Simulation summary

rev-vdW-DF2 predicts that the band of the C-H stretch of CH3 bonded to N (the lower in wavenumber of 2 such; one mode per cell) at the reacting site after the step SiMe3(NMe2) → SiMe3* + NMe2* on W(110) with 0.5 ML O in threefold hollows, (2×1) (1.1 nm² surface cell) (remark: such values missed their lab check in r2SCAN+rVV10; the product may have lower forms) has a harm. freq. of 2723 cm-1. r2SCAN on HSE06 geometries predicts that an aluminum dopant on a boron site complexed with an aluminum dopant on a boron site in h-BN (at the measured lattice, charge +1, spin 1/2, about C2 symmetry, nucleus: N with 2 B at 1.42 to 1.43 Å and 1 Al at 1.77 Å, 2.63 Å from the atom with the most spin, mean of 2 alike) has a quadrupolar coupling constant C_Q for nitrogen-14 of -1.42 MHz and a net unpaired spin inside the atomic Voronoi polyhedron of 0.097 electrons. binary-encounter-Bethe (BEB) theory on G0W0 levels//ωB97X-D3(BJ) predicts that gaseous Sn(nBu)Cl3 (name: butyltrichlorotin) (remark: not checked against measurements) has an electron-impact ionisation rate coefficient for Maxwellian electrons at kT = 2 eV of 4.1e-16 m³/s, an electron-impact ionisation rate coefficient for Maxwellian electrons at kT = 3 eV of 4.2e-15 m³/s, an electron-impact ionisation rate coefficient for Maxwellian electrons at kT = 5 eV of 3.1e-14 m³/s and an electron-impact ionisation rate coefficient for Maxwellian electrons at kT = 10 eV of 1.7e-13 m³/s. r2SCAN+rVV10 gives octafluorocyclobutane adsorbed on Si(111), with one Cl on each top Si atom (molecular adsorption, coverage 0.87 nm⁻²) (remark: not checked against measurements) an E_ads (negative for stable adsorption) of -0.27 eV. ωB97M-V/SMD//B3LYP-D4 gives the aqueous oxidation of the Si-H bond of SiH(CH3)2-H (a cluster model of hydrogen-rich SiC or SiCO) by HO2⁻ (+3 explicit H2O, 1 M etchant, 1-step oxidation) (remark: this method missed its lab check) a free energy of activation ΔG_act (25 °C, max. rise from reactants or any prior minimum) of 90.6 kJ mol⁻¹, a log10(k_Eyring/s⁻¹) per bond at 25 °C with 1 mol/L etchant of -3.1 and an Eyring log(k_2/M⁻¹ s⁻¹) per bond at 25 °C and infinite dilution of -3.1. HSE06 predicts that cation–anion co-doped tetragonal ZrO₂ (P42/nmc) with Y on 3.12% of cation sites and Cl on 1.56% of anion sites (stress-free, Zr₃₁YO₆₃Cl SQS supercell, one configuration) (remark: not checked against measurements; the tetragonal cell is distorted, and is tetragonal only on average) has a pseudocubic lattice parameter, shortest axis of 5.120 angstrom, an intermediate edge length of the pseudocubic cell of 5.132 angstrom and a longest pseudocubic lattice constant of 5.279 angstrom. ωB97M-V//r2SCAN+rVV10 predicts that ZrCl4 adsorbed on bare monoclinic WO3(001) (coverage 0.92 per nm², intact) (remark: not checked against measurements) has an E_ads (negative for stable adsorption) of -1.57 eV. RPBE//rev-vdW-DF2 predicts that HCN adsorbed on Al/Cu-terminated η2-CuAl(001) (axes b < c < a) (remark: the same calculation in rev-vdW-DF2 missed its lab check on binding energies) has an adsorption Gibbs free energy ΔG_ads(T, p) at T = 200 °C and p = 10 Pa, harmonic approximation of 0.31 eV, an adsorption Gibbs free energy ΔG_ads(T, p) at T = 300 °C and p = 10 Pa, harmonic approximation of 0.56 eV and an adsorption Gibbs free energy ΔG_ads(T, p) at T = 400 °C and p = 10 Pa, harmonic approximation of 0.80 eV.